First-principles data

α-quartz SiO2, Nb_Si center, q = -1, S = 1, approximate C2 symmetry
functional: DFT-HSE06
net spin on all the Nb atoms: 1.55 electrons
net spin on all the O atoms: 0.42 electrons
net spin on all the Si atoms: 0.02 electrons

Si, Nb_i center, +2 charge state, S = 3/2, nearly tetrahedral (Td) symmetry
functional: DFT-HSE06
remark: sensitive to the k-mesh
net spin on all the Nb atoms: 1.30 electrons
net spin on all the Si atoms: 1.70 electrons